When an isolated neutral V–Ir atom pair (lowest electronic state found, spin-unrestricted) is calculated with scalar-relativistic Hartree-Fock (remark: unlike r2SCAN's), the net number of unpaired spins (0.35 Å apart) is 0.00 and the net number of unpaired spins (0.45 Å apart) is 4.
When intact adsorbed NF3 on bare Rh(111) (coverage 1.01 per nm²) is calculated with r²SCAN on r²SCAN+rVV10 geometries (remark: at best metastable, as a reacted form is lower), the work function with the adsorbate is 5.07 eV.
We ran LC-ωPBE-D3(BJ)/SMD//B3LYP-D4 on the aqueous B(OH)$_2$-NHSiH$_3$ + H$_3$PO$_4$ reaction (B–N cleavage, SiBN cluster model) (3 further explicit waters, etchant at 1 mol/L, associative path) (remark: this method missed its lab check; the change with temperature is unreliable) and found that its log10 of the Eyring rate per bond in s⁻¹ (80 °C, 1 mol/L of etchant) is 3.7 and its log10 of the Eyring rate per bond in s⁻¹ (160 °C, 1 mol/L of etchant) is 3.6.
When a threefold-coordinated As with a dangling bond (bonded to one Al, one Ga and one In) near the interface of Al$_2$O$_3$ on As-terminated (001) In$_{0.5}$Ga$_{0.5}$As (1.0 Å into the In0.5Ga0.5As from interface 2, the lower As-terminated (001) face of In0.5Ga0.5As against Al2O3, total charge 0, reaction: As-H + HF → As-F + H2) is calculated with RPBE (remark: one path at one site in one model; an end point may not be fully relaxed; the path dips below its start; not checked against measurements), the energy of the initial state relative to the neutral passivated site alone and HF in the gas is 0.52 eV.
When the aqueous cleavage of the Si-N bond of Si(NH2)3-NHBH2 (a cluster model of SiBN) by OH⁻ (3 further explicit waters, etchant at 1 mol/L, associative path) is calculated with ωB97M-V/C-PCM//B3LYP-D4 (remark: this method missed its lab check), the Gibbs energy of the reactant complex relative to the separated reactants (25 °C) is 34.6 kJ/mol, the Gibbs energy of the first transition state relative to the separated reactants (Si-O forms and H transfer, 25 °C) is 73.1 kJ/mol, the Gibbs energy of the intermediate relative to the separated reactants (adduct, 25 °C) is 29.6 kJ/mol, the Gibbs energy of the second transition state relative to the separated reactants (Si-N breaks and H transfer, 25 °C) is 68.6 kJ/mol and the Gibbs energy of the product complex relative to the separated reactants (25 °C) is -38.0 kJ/mol.
We ran r2SCAN on Al substituting for Ta in amorphous Cu$_{50}$Ta$_{50}$ (mean over sites) (remark: not checked against measurements; a learned potential made the glass; only 2 sites gave a value; sites were chosen for an easy hop of the host's atom) and found that its binding energy to a neighbouring Ta vacancy (positive if they attract) is -0.02 eV and its barrier to hop into a neighbouring Ta vacancy is 0.31 eV.
When the reaction O-GaMe2* + H2O → O-GaMe(OH)* + CH4 (co-reactant's ligand exchange; following O-H* + GaMe3 → O-GaMe2* + CH4; the grafted Ga is bonded to two O of the surface) on OH-covered a-InGaZnO$_4$ with 6.9 OH nm⁻² (1.16 nm² cell) is calculated with transition-state theory on ωB97M-V//r²SCAN+rVV10 (remark: r2SCAN+rVV10 missed its lab check on barriers; a lower path may exist; one patch of a glass that a learned potential made; other bonds change too; the barrier may be largely the molecule's release from another site), the log10 of the rate constant of crossing the barrier in s⁻¹ (from the adsorbed state, 400 °C) is 1.2.
We ran rev-vdW-DF2 on Al(CH$_3$CH(CH$_2$)CH$_3$)F$_2$ adsorbed on Al/Rh-terminated RhAl(110) and found that its shortest bond from adsorbate Al to surface Rh is 2.46 Å, its shortest bond from adsorbate Al to surface Al is 2.86 Å, its shortest bond from adsorbate F to surface Al is 1.91 Å, its Al-C bond length within the adsorbate is 1.96 Å, its longest C-C bond length within the adsorbate is 1.54 Å and its longest Al-F bond length within the adsorbate is 1.84 Å.